Calculated properties

CuS (space group P42/mmc, No. 131), under biaxial strain of +3% in the (001) plane; PBEsol (remark: doubtful); average of the two in-plane principal stresses (tension taken as positive) 2.998 GPa
ordered Hf0.25Zr0.75O2 (space group Pmm2, No. 25), under biaxial strain of +2% in the (001) plane; vdW-DF-cx; calculated Eg^dir 3.757 eV
Au2Ge2Te5 (space group P-3m1, No. 164), lattice fixed to that of Ge2Ga2Te5; r²SCAN+rVV10 (remark: doubtful); average DOS within approximately ±0.2 eV of the Fermi level 0.481 states/eV per atom
zinc-blende InP (space group F-43m, No. 216), under biaxial strain of -3% in the (001) plane; GFN1-xTB (tight binding); lowest Γ-point phonon frequency excluding acoustic modes (imaginary reported as negative) 343.3 cm⁻¹
N6Nb5 (space group P63/mcm, No. 193); RPBE (remark: doubtful: the average over energy may be far from the value at the Fermi level itself, and can even change the other way); average DOS within approximately ±0.4 eV of the Fermi level 0.294 states/eV per atom
NiPtSi (space group F-43m, No. 216); PBEsol; bulk modulus B0 209 GPa
HgPbS2 (space group R3m, No. 160); MACE-MPA-0 (machine-learned potential); V/N 31.8 Å^3/atom
LaLuO3 (space group P3m1, No. 156); PBE; hole eff. mass (directional harmonic avg.) 1.188 m_e
Hf2ZrVO8 (space group Cmmm), -2.4% biaxial strain in the (001) plane; r2SCAN; net magnetic moment μ 0.08 Bohr magnetons per atom
Al2LaLuO6 (space group I-42m, No. 121), (001) biaxial strain, ε∥ = +1.5%, ε⊥ = 0; PBE; hole eff. mass (directional harmonic avg.) 1.112 m_e; energy difference ΔE with respect to the unstrained lattice 5.370 meV per atom; average of the two in-plane principal stresses (tension taken as positive) 5.590 GPa
ordered CoGe0.25Si0.75 (space group P21, No. 4); WC (remark: doubtful: it includes the strain energy of another functional's geometry); E_f -0.50 eV per atom
Al4CdO8Zn (space group F-43m, No. 216); PBEsol; V/N 10.0 Å^3/atom